Computed values

Task: estimate the r²SCAN with HSE06 band edges result for Ge vacancy in MgGe2O5 (space group P-1) (site 2i at 0.31 0.68 0.76) (remark: further charges may be stable).
Answer: (4-/3-) charge transition level above the VBM 2.82 eV and (4-/3-) charge transition level below the CBM 1.84 eV

Q: What does HSE06 give for a N substitutional on O in Ca$_{2}$B$_{6}$O$_{11}$ (space group P2$_{1}$/c, #14) (4e site (0.11, 0.64, 0.03))?
A: The acceptor ionization energy (-/0) is 2.36 eV and the (-/0) charge transition level below the CBM is 5.16 eV.

Task: estimate the r2SCAN result for the (103) surface of anti-Ruddlesden–Popper Ca$_{4}$As$_{2}$O (space group I4/mmm, #139) (top layer half a plane of Ca, then As).
Answer: depth of empty surface states below the conduction band minimum 0.58 eV and directionally averaged tensile surface stress -0.2 N/m

Task: estimate the r²SCAN with HSE06 band edges result for Mn on Zr's site in reidite (ZrSiO4) (space group I41/a).
Answer: zero-phonon line for electron capture in charge state -1 3.30 eV, reorganisation energy λ for electron capture by a centre of charge -1 1.31 eV, ⟨ħω⟩ (e⁻ capture, initial q = -1) 70 meV, lower limit on the Huang–Rhys factor for electron capture by a center of charge -1 18.8, classical electron capture barrier for charge state -1 0.75 eV and PL peak position for radiative electron capture by the -1 charge state 1.99 eV

Task: estimate the HSE06 result for the (010) surface of YAlS$_{3}$ (space group Pnma, #62) (top layer half a plane of Al, then S, from the bulk band edges).
Answer: IP 6.4 eV

Q: What does r²SCAN with HSE06 band edges give for an interstitial H atom in IrPTe (space group Pbca, #61) (under the most favorable growth conditions for the defect)?
A: The defect formation enthalpy with the Fermi energy at midgap is 1.78 eV.

Q: What does r²SCAN with HSE06 band edges give for Zr on Ba's site in Ba2Zr7O16 (space group R-3) (in the growth that favours it most) (remark: further charges may be stable)?
A: The defect formation enthalpy with the Fermi energy at midgap is -2.34 eV.

Task: estimate the r²SCAN+rVV10 result for a randomly substituted solid solution of Cd$_{x}$Ge$_{1-x}$Te (x = 0.857) (space group F$\bar{4}$3m, #216).
Answer: cell volume per atom 35 Å³ per atom

Task: estimate the r²SCAN with HSE06 band edges result for a Mg substitutional on Al in Sr$_{3}$Al$_{2}$P$_{4}$ (space group C2/c, #15) (remark: further charges may be stable).
Answer: acceptor ionization energy (-/0) 0.14 eV and (-/0) charge transition level below the CBM 1.83 eV

Task: estimate the r²SCAN with HSE06 band edges result for antisite Cu on the Na sublattice in Na$_{2}$CuH$_{3}$ (space group Cmce, #64) (8f site, fractional coordinates 0, 0.05, 0.15).
Answer: (0/+) charge transition level above the VBM 0.36 eV, donor ionization energy (0/+) 3.29 eV, (2-/0) charge transition level above the VBM 3.04 eV and (2-/0) charge transition level below the CBM 0.61 eV

Q: What does r2SCAN give for the (010) surface of HfBe (space group Cmcm, #63) (top layer Hf, then Be)?
A: The surface formation energy is 1.8 J/m^2.

Task: estimate the HSE06 result for a pair made of an Al substitutional on La and the O self-interstitial in hexagonal La$_{2}$O$_{3}$ (space group P$\bar{3}$m1, #164).
Answer: binding energy E$_{b}$ (energy cost of separating the pair) for Fermi energy at mid-gap 0.54 eV, binding energy E$_{b}$ (energy cost of separating the pair) for Fermi energy at the conduction band edge 0.07 eV and binding energy E$_{b}$ (energy cost of separating the pair) for neutral defects -0.06 eV

Q: What does HSE06 give for a pair made of a B substitutional on Be and a Li substitutional on Be in wurtzite BeO (remark: B_Be–Li_Be(-6) can rearrange into a lower defect; some electrons of B_Be–Li_Be(-6) may be the host's own; B_Be–Li_Be(-6) may not be converged; B_Be(-4) can rearrange into a lower defect; B_Be(-4) may not be converged)?
A: The binding energy E$_{b}$ (energy cost of separating the pair) for Fermi energy at the conduction band edge is -1.93 eV.

Task: estimate the r2SCAN result for the (100) surface of CoSi$_{3}$P$_{3}$ (space group P2$_{1}$, #4) (top layer P, then 2 Si, from the bulk band edges).
Answer: IP 5.7 eV

Task: estimate the r²SCAN+rVV10 with HSE06 band edges result for a Se substitutional on S in NbS$_{3}$-I (space group P$\bar{1}$, #2) (2i, frac. coords. 0.38 0.38 0.19, growth conditions minimizing the defect's E$_{form}$) (remark: further charges may be stable).
Answer: defect formation enthalpy with the Fermi energy at midgap 0.19 eV

Task: estimate the r2SCAN result for the (011) surface of MgNb$_{2}$O$_{4}$ (space group Pbcm, #57) (top layer half a plane of Nb, then 2 O).
Answer: occupied surface-state energy referenced to the valence band top 0.33 eV, depth of empty surface states below the conduction band minimum 0.71 eV and directionally averaged tensile surface stress 1.8 N/m